The reaction HfCl4 → HfCl3* + Cl* at a full inhibitor layer of iodoethane (bound by EtI → C2H5* + I*; 1.7 per nm²) on amorphous HfO2 with 6.7 OH per nm² (1.19 nm² cell, gas at 10 Pa) was studied in transition-state theory on HSE06-D3(BJ)//r2SCAN+rVV10 (remark: not checked against measurements; one patch of a glass that a learned potential made; with estimated vibrations), where its log10 of the rate constant from the adsorbed state in s⁻¹ at 250 °C equals 2.0. An O atom (bonded to 2 In and 1 Ga; 3.87 Å from the defect) at an O vacancy (charge 0; the missing O was bonded to 1 In and 2 Ga; nearest metals Ga at 1.6 Å, Ga at 1.8 Å, In at 2.2 Å, Ga at 3.2 Å and Ga at 3.5 Å) in amorphous In-Ga-O with In:Ga = 1:2 was studied in LAK on r2SCAN geometries (remark: such values missed their lab check; a learned potential made the glass), where its C_Q(¹⁷O) equals 5.53 MHz. Ti on Zr's site in HfZrO4 (space group P21) (an ordered alloy) was studied in hybrid DFT (HSE06) (remark: less sure for a partly filled d or f shell; the carriers may be the host's own; a charge may not be stable; the host's gap may be too narrow; this method missed its lab check), where its charge-state transition level (2+/0) referenced to the VBM equals 1.00 eV and its charge-state transition level (2+/0) under the CBM equals 4.75 eV. Within DFT (PBEsol), the band of the O-H stretch of OH bonded to Hf (the higher in wavenumber of 2 such; one mode per cell) at the reacting site after the step Hf-O-H* + SiH3(NiPr2) → Hf-O-SiH3* + HNiPr2 (earlier: HfCl4 binds at O-H and loses Cl as HCl, then H2O replaces the grafted group's Cl with OH, releasing HCl (three times)) on OH-terminated α-cristobalite SiO2(101) with 4.9 single Si-OH groups per nm² (1.6 nm² supercell) (remark: not checked against measurements; the product may have lower forms) is found to have a surface-normal component of the infrared intensity per cell of 1.2 km/mol. the reactant complex of the gas-phase protolysis Al(CH3CH(CH3)O)(CH3)2 + HCOOH → Al(HCOO)(CH3)2 + CH3CH(CH3)OH (singlet) was studied in ωB97M-V//ωB97X-D3(BJ) (remark: not checked against measurements), where its relative enthalpy at 298 K (vs. separated reactants) equals -42.8 kJ mol⁻¹. Within transition-state theory on optB88-vdW//r2SCAN+rVV10, the reaction Ru(EtCp)2 → Ru(EtCp)* + EtCp* (Ru(EtCp)2 = bis(ethylcyclopentadienyl)ruthenium) at a full inhibitor layer of pyridine (bound by pyridine → C5H4N* + ½ H2; 4.6 per nm²) on bare (110) face of molybdenum (1.54 nm² periodic slab, gas held at 10 Pa) (remark: not checked against measurements; from a constrained structure, not a true saddle; with estimated vibrations) is found to have a log10 of the rate constant from the adsorbed state in s⁻¹ at 250 °C of -51.7. Within ωB97M-V//ωB97X-D3(BJ), the gas-phase dissociation PH(NHMe)2⁺ → P(NHMe)2 + H⁺ (remark: not checked against measurements) is found to have a ΔE of dissociation at 0 K of 9.07 eV. An ordered monolayer of the thiol C4H10S (R-SH → RS* + H*, R = butyl, H* on a surface anion) on bare rutile TiO2(110) (3.49 molecules/nm², 2 per cell) was studied in rev-vdW-DF2 (remark: this kind of calculation missed its lab check; sensitive to the slab's thickness; protons moved, so the layer isn't quite the equation's product), where its height of the monolayer's topmost atom above that of the uncoated surface, excluding hydrogen atoms equals 4.4 angstrom. Within HSE06-D3(BJ)//r2SCAN+rVV10, the etch step *Al + *NH2 + HF(g) + HF(g) → *Al-F + HF(g) + NH3(g) (HF turning NH2 into NH3, with a second HF as the proton's relay) on AlN(0001) (top-layer Al sites: 75% Al-NH2, 25% Al-NH3) (1.00 nm² supercell) (remark: not checked against measurements; the polar slab has an unscreened field) is found to have a coadsorption energy E_coads of both reactant molecules (negative = bound) of -0.50 eV, an E(separated products) − E(separated reactants) of -1.56 eV and a reaction energy before product desorption (relative to isolated reactants) of -0.39 eV. The removal of one surface atom as H2O(g) on hydroxylated rutile SnO2(110), with 4.7 terminal OH and 4.7 bridging OH per nm², after adsorbing 3.1 HF per nm² (surface unit cell of 1.29 nm²) was studied in r2SCAN+rVV10 (remark: not checked against measurements; an upper bound; sensitive to the slab's thickness), where its lowest removal energy found among the sites, with any ligands supplied by the surface equals 0.86 eV. Within transition-state theory on optB88-vdW//r2SCAN+rVV10 (no better than guessing on published processes), the initial uptake of tris(dimethylamino)silane after the inhibitor aniline (100 Pa; a full layer wherever it stays) on bare W(110) against amorphous Si3N4 having 4.3 NH2 and 4.3 NH sites per nm² (p_precursor = 10 Pa) (remark: r2SCAN+rVV10 missed its lab check on sticking probabilities; first steps on ideal surfaces, not a film's selectivity; one patch of a glass that a learned potential made; the reference surface relaxed to a lower form; the slab has a lower form; this approach missed its lab check on selectivity; uptake on W(110) is rough) is found to have a decadic logarithm of the uptake rate ratio r(W(110))/r(Si3N4) at 150 °C of 5.8, a decadic logarithm of the uptake rate ratio r(W(110))/r(Si3N4) at 250 °C of 4.4 and a decadic logarithm of the uptake rate ratio r(W(110))/r(Si3N4) at 350 °C of 3.5. Within rev-vdW-DF2, the reaction TiCpCl3* → TiCl3* + (Cp)* on Al-terminated γ-TiAl(110) (remark: this method puts whole depositions too far uphill) is found to have an energy change of the surface reaction, each species adsorbed on its own of -0.34 eV.